Calculated properties

Task: estimate the r²SCAN result for La$_{2}$TaO$_{4}$Cl$_{3}$ (Pmmn).
Answer: mean Bader basin volume (La) 19.3 Å³, mean Bader basin volume (Ta) 10.2 Å³, mean Bader basin volume (O) 13.9 Å³ and mean Bader basin volume (Cl) 27.4 Å³

Q: What does r2SCAN+rVV10 give for Tl$_{3}$Ho$_{2}$ScS$_{6}$ (C2/m)?
A: The electron density of states mass is 1.6 m_e, the effective density of conduction states at 300 K is 5.2e+19 per cm³, the distance to the next conduction band is 0.15 eV, the hole mass is 0.36 m_e, the hole density of states mass is 0.42 m_e and the effective density of valence states at 300 K is 6.8e+18 per cm³.

Task: estimate the r2SCAN+rVV10 result for BaB2Se4 (Cccm).
Answer: elastic constant (C11) 127 GPa, elastic constant (C12) 18.5 GPa, elastic constant (C13) 17.7 GPa, elastic constant (C22) 56.5 GPa, elastic constant (C23) 27.3 GPa and elastic constant (C33) 54.5 GPa

Q: What does r²SCAN give for Sr$_{2}$ScZrO$_{6}$ (P2$_{1}$/c)?
A: The states at the Fermi level per eV per atom of its element (Sr 4d) is 0.071, the states at the Fermi level per eV per atom of its element (Sc 3d) is 0.024, the states at the Fermi level per eV per atom of its element (Zr 4d) is 0.020 and the states at the Fermi level per eV per atom of its element (O 2p) is 0.98.

Q: What does r²SCAN give for YCu$_{9}$Ga$_{2}$ (I4$_{1}$/amd)?
A: The plasma frequency is 4.33 eV, the rms Fermi velocity is 4.57 ×10⁵ m/s, the resistivity times mean free path is 13.2 ×10⁻¹⁶ Ω m², the lowest plasma frequency is 4.29 eV, the highest plasma frequency is 4.35 eV and the resistivity times mean free path along best axis is 12.9 ×10⁻¹⁶ Ω m².

Task: estimate the r2SCAN+rVV10 result for NbTe$_{2}$ (R3m).
Answer: theoretical band gap 0.00 eV
In experiments on NbTe2 (phase not stated), the band gap is 0 eV (metallic, no gap).

Task: estimate the r²SCAN result for Ag$_{3}$VS$_{4}$ (Pmn2$_{1}$).
Answer: gap slope with pressure -31.9 meV/GPa, theoretical gap slope with log volume 1.77 eV, theoretical least direct gap slope with log volume 1.98 eV and hydrostatic bulk modulus 55.4 GPa

Task: estimate the r²SCAN result for La2Cu3GaGe4 (P-4m2).
Answer: mean Bader basin volume (La) 21.7 Å³, mean Bader basin volume (Cu) 14.9 Å³, mean Bader basin volume (Ga) 16.7 Å³ and mean Bader basin volume (Ge) 20.2 Å³